DFT results

crystal; space group; method; thermal pressure coefficient along the a axis at 300 K [MPa/K]; thermal pressure coefficient along the b axis at 300 K [MPa/K]; c-axis thermal pressure coefficient at 300 K [MPa/K]
4H-Ge; No. 194; r2SCAN; 1.4; 1.4; 1.4
SrHfO3; Pnma; r2SCAN; 2.8; 4.2; 4.6
Pd5MgP; No. 123; r2SCAN; 5.5; 5.5; 5.2
zeta-Mn2N; No. 60; r2SCAN; 3.9; 3.8; 5.0
AlCr2C; No. 160; r2SCAN; 4.4; 4.4; 4.5
SnCaO3; No. 148; r2SCAN; 2.8; 2.8; 2.6
PtMgSi; No. 62; r2SCAN; 5.0; 5.6; 4.1
Hg2Ca; No. 191; r2SCAN; 3.6; 3.6; 3.4